First-principles data

Ag2Cu (P3m1), Li substituting for Ag (site 6 of 6), 1 in 24 by r2SCAN → electronic DOS in a window of about ±0.4 eV centered on the Fermi energy 0.264 states/eV per atom
Mg3Pt12Ge (P4/mmm), neutral Mg-on-Pt antisite (site 3 of 5), 32-atom cell by r2SCAN → electronic DOS in a window of about ±0.4 eV centered on the Fermi energy 0.608 states/eV per atom